Computed values

crystal & space group & system & functional & remark & result \\
\hline
tetragonal Ba3In2O6 & I4/mmm & O interstitial migration, ion charge: -2, path: the easiest & HSE06 on a learned potential's paths & - & migration barrier 0.87 eV \\
(11-20) hexagonal HfCrC surface & P-62m & terminated by half a layer of Cr over 2 Cr and, on the other side, terminated by half a layer of Cr over 2 Hf & r²SCAN & - & mean surface energy 2.24 J/m²; mean tensile surface stress averaged over directions 4.0 N/m \\
(001) monoclinic EuAl3(BO3)4 surface & C2 & terminated by O over O and Al, from the bulk band edges & r²SCAN & - & electron affinity 6.89 eV \\
orthorhombic K2Te3 & Pnma & F-on-Te substitution, Wyck. 4c, x/a = 0.24, y/b = 0.25, z/c = 0.79 & r2SCAN+rVV10 with HSE06 band edges & - & emission width at 300 K (electron capture at charge 0) 0.32 eV \\
cubic Cd7ZnTe8 & F-43m & F-on-Te substitution, crystallographic site 16e at (0.38, 0.38, 0.38), synthesis conditions most favoring the defect & r2SCAN+rVV10 with HSE06 band edges & - & formation energy with Fermi level in mid gap 1.47 eV \\
ZnInGaO4 & R3m & Br on O's site, site 3a at 0 0 0.36 & HSE & further charges may be stable & transition level above valence band (+1/0) 3.00 eV; transition level below conduction band (+1/0) 0.03 eV \\
(010) monoclinic AgAuS4 surface & P2/c & terminated by Ag over 2 S, from the bulk band edges & r²SCAN & - & ionization energy 4.92 eV \\
(001) triclinic Mg2Ta2O7 surface & P-1 & terminated by half a layer of O over O and Mg, from the bulk band edges & HSE & - & electron affinity 3.09 eV \\
3C-SiC & - & Pd interstitial migration, net charge 0 & HSE & - & migration barrier (in all three dimensions) 1.93 eV \\
(10-11) hexagonal Ba4SrGa5Sn surface & P-6m2 & terminated by Ba (out of BaGa) over Sr (out of BaSr) and Ga3Sn and, on the other side, terminated by Ba (out of BaSr) over Ga (out of BaGa) and BaGa & r²SCAN & - & mean surface energy 0.69 J/m²; mean tensile surface stress averaged over directions 0.8 N/m \\
α-quartz SiO2 & - & pair made of a C-on-Si substitution and interstitial O & r²SCAN & C_Si–O_i(-2) is lower with its parts further apart & transition level above valence band (0/-2) 3.88 eV \\
monoclinic Na2CaP2S6·8H2O & C2/c & - & HSE & - & calculated layer band gap 4.28 eV \\
Rb2MoO2F4 & Ama2 & V on Mo's site & r2SCAN with HSE06 band edges & - & emission width at 300 K (electron capture at charge 0) 0.79 eV \\
Dy2Au2In & P4/mbm & (110) surface, ending in half a plane of In over Dy & r²SCAN & - & surface energy 1.26 J/m2 \\
MgTeO4 & P2/c & (010) surface, ending in 2 O over Mg & r²SCAN & - & tensile surface stress averaged over directions 1.2 N/m \\
Ruddlesden–Popper Sr3Ti2O7 & I4/mmm & vacant Ti site & r2SCAN with HSE06 band edges & further charges may be stable & unpaired electrons (charge +2) 0.00; unpaired electrons (charge +1) 1; unpaired electrons (charge 0) 0.00; unpaired electrons (charge -4) 0.00 \\
monoclinic ZrO2 & P21/c & N on O's site next to interstitial F & r²SCAN & N_O–F_i(0) can rearrange into a lower defect; N_O–F_i can rearrange into a lower defect & transition level above valence band (0/-2) 1.72 eV \\
Li3TlTiS4 & P-43m & Ti vacancy & r2SCAN+rVV10 with HSE06 band edges & further charges may be stable & zero phonon line (electron capture at charge +1) 2.06 eV; relaxation energy (electron capture at charge +1) 0.77 eV; mean phonon energy (electron capture at charge +1) 24 meV; lower bound on the Huang Rhys factor (electron capture at charge +1) 31.6; classical barrier to nonradiative capture (electron capture at charge +1) 0.55 eV; emission peak if radiative (electron capture at charge +1) 1.30 eV \\
2H-YCuO2 & P63/mmc & Cl on O's site, in the growth that favours it most & r2SCAN with HSE06 band edges & - & formation energy with Fermi level at valence band top (charge +1) 0.62 eV; formation energy with Fermi level at valence band top (charge 0) 3.16 eV; formation energy with Fermi level at valence band top (charge -1) 5.89 eV \\
Nb0.5Al0.5B2 & P6/mmm & random mixed crystal & r²SCAN & - & mean nearest neighbour distances (Nb–B) 2.44 Å; mean nearest neighbour distances (Al–B) 2.41 Å \\
(011) orthorhombic Bi2SeS2 surface & Immm & terminated by S over Bi, from the bulk band edges & HSE & - & ionization energy 5.63 eV \\
(100) monoclinic Sr(H2PO2)2 surface & C2/c & terminated by 2 H over P, from the bulk band edges & r2SCAN+rVV10 & - & ionization energy 6.28 eV \\
tetragonal La2Pd2O5 & P4_2/m & F-on-O substitution, crystallographic site 2e at (0, 0, 0.25), synthesis conditions most favoring the defect & r2SCAN with HSE06 band edges & further charges may be stable & formation energy with Fermi level at valence band top (charge +1) -0.87 eV \\
monoclinic HfO2 & - & W-on-Hf substitution & PBE0 & - & transition level above valence band (+2/+1) 3.16 eV; transition level above valence band (+1/0) 3.85 eV; transition level above valence band (0/-1) 5.31 eV \\